alpha-aluminum oxide (R-3c), Ge–Cl defect pair (GeAl–ClO), charge -1, spin 1/2, about C1 symmetry, nucleus: Cl with 3 Al at 2.12 to 2.22 Å and 1 Ge at 2.65 Å, part of the defect, 2.65 Å from the atom with the most spin
functional: HSE06
remark: the sign means little, as η is near 1
³⁵Cl NQCC: 16.9 MHz
asymmetry parameter η: 0.92